{"formula": "C3H7O5P", "sg": "P21/c", "xc": "r2SCAN+rVV10", "electron effective mass m* [m_0]": 5.90}
{"formula": "Tl3SmHo2S6", "sg": "C2/m, no. 12", "xc": "r2SCAN+rVV10", "electron effective mass m* [m_0]": 1.10}
{"formula": "Ba2Sc2O5", "sg": "Ima2, no. 46", "xc": "r2SCAN", "electron effective mass m* [m_0]": 0.82}
{"formula": "WSb2O6", "sg": "P-1, no. 2", "xc": "r2SCAN", "electron effective mass m* [m_0]": 0.82}
{"formula": "SnBr4·5H2O", "sg": "C2/c", "xc": "r2SCAN+rVV10", "electron effective mass m* [m_0]": 0.70}
{"formula": "MnAl2Te4", "sg": "Fd-3m, no. 227", "xc": "r2SCAN+rVV10", "electron effective mass m* [m_0]": 0.37}
{"formula": "Ti2O2(PO4)", "sg": "C2/m, no. 12", "xc": "r2SCAN+U", "electron effective mass m* [m_0]": 2.20}
{"formula": "MgCd2ZnTe4", "sg": "I-4", "xc": "r2SCAN+rVV10", "electron effective mass m* [m_0]": 0.14}
{"formula": "Cd4B6O13", "sg": "I-43m, no. 217", "xc": "r2SCAN", "electron effective mass m* [m_0]": 0.58}
{"formula": "stannous sulfate (SnSO4)", "sg": "Pnma, no. 62", "xc": "r2SCAN+rVV10", "electron effective mass m* [m_0]": 0.89}
{"formula": "Ba3GeSe4", "sg": "Pm, no. 6", "xc": "r2SCAN+rVV10", "electron effective mass m* [m_0]": 0.64}
{"formula": "Ca2Fe(BO3)2", "sg": "C2/m, no. 12", "xc": "r2SCAN+U", "electron effective mass m* [m_0]": 25.00}
{"formula": "TiMnRhGe", "sg": "F-43m, no. 216", "xc": "r2SCAN", "electron effective mass m* [m_0]": 2.40}
{"formula": "C14H14N12O6Zn", "sg": "P-1, no. 2", "xc": "r2SCAN+rVV10", "electron effective mass m* [m_0]": 48.00}
{"formula": "Lu2(SO4)3", "sg": "R-3c, no. 167", "xc": "r2SCAN", "electron effective mass m* [m_0]": 0.58}
{"formula": "MnRh2S4", "sg": "Fd-3m, no. 227", "xc": "r2SCAN", "electron effective mass m* [m_0]": 0.53}
{"formula": "C10H4Cl2N4S4", "sg": "P21/c", "xc": "r2SCAN+rVV10", "electron effective mass m* [m_0]": 0.93}
{"formula": "LiTlZnSe2", "sg": "C2/m, no. 12", "xc": "r2SCAN", "electron effective mass m* [m_0]": 0.33}
{"formula": "K2UAs2Se6", "sg": "P-1", "xc": "r2SCAN+rVV10", "electron effective mass m* [m_0]": 21.00}
{"formula": "Tl2B2Se7", "sg": "C2/c, no. 15", "xc": "r2SCAN+rVV10", "electron effective mass m* [m_0]": 0.83}
{"formula": "C15H15NO4", "sg": "P-1, no. 2", "xc": "r2SCAN+rVV10", "electron effective mass m* [m_0]": 3.00}
{"formula": "NaFeTiS3", "sg": "P21/m, no. 11", "xc": "r2SCAN", "electron effective mass m* [m_0]": 1.20}
{"formula": "C12H7FeNO3S3", "sg": "P21, no. 4", "xc": "r2SCAN+rVV10", "electron effective mass m* [m_0]": 2.90}
{"formula": "Na3RaAs2", "sg": "Immm", "xc": "r2SCAN+rVV10", "electron effective mass m* [m_0]": 0.36}
{"formula": "Ba4GeBr4", "sg": "C2/m", "xc": "r2SCAN+rVV10", "electron effective mass m* [m_0]": 0.57}
{"formula": "Li2PaNpO6", "sg": "R-3, no. 148", "xc": "r2SCAN", "electron effective mass m* [m_0]": 13.00}
{"formula": "Y3SeBr4Cl3", "sg": "P3m1, no. 156", "xc": "r2SCAN+rVV10", "electron effective mass m* [m_0]": 1.30}
{"formula": "Ca8As5H", "sg": "I-4, no. 82", "xc": "r2SCAN+rVV10", "electron effective mass m* [m_0]": 2.40}
{"formula": "CsYSiO4", "sg": "P21/m, no. 11", "xc": "r2SCAN", "electron effective mass m* [m_0]": 0.53}
{"formula": "Fr3AmSb2O6", "sg": "P-3m1, no. 164", "xc": "r2SCAN", "electron effective mass m* [m_0]": 3.20}
{"formula": "Cs2Bi2USe6", "sg": "C2/m, no. 12", "xc": "r2SCAN+rVV10", "electron effective mass m* [m_0]": 34.00}
{"formula": "Li4CoCr3O8", "sg": "P2/m, no. 10", "xc": "r2SCAN+U", "electron effective mass m* [m_0]": 4.10}